DFT results

Within r2SCAN shifted to the HSE06 gap, Sm3BiO7 [Cmcm] is found to have an index of refraction along a at a wavelength of 589 nm of 2.17, a n_b(589 nm) of 2.15 and an index of refraction for c-polarized light (589 nm) of 2.12.

silver(I) carbonate [C2/c] was studied in r2SCAN+rVV10 shifted to the HSE06 gap, where its n(589 nm) at 14° from c equals 1.89, its refractive index n at 24° from [100] (λ = 589 nm) equals 2.08 and its n_b(589 nm) equals 2.10.

Within r2SCAN shifted to the HSE06 gap, Cs1 H6 Li1 Zn2 [C2/c] is found to have a RI (589 nm, ⊥ bc plane) of 1.71, a n_b(589 nm) of 1.73 and an index of refraction for c-polarized light (589 nm) of 1.78.

Cs1 K2 O4 Re1 [I-4] was studied in r2SCAN shifted to the HSE06 gap, where its index of refraction at 589 nm for light polarized perpendicular to the c-axis equals 1.93 and its index of refraction for c-polarized light (589 nm) equals 1.84.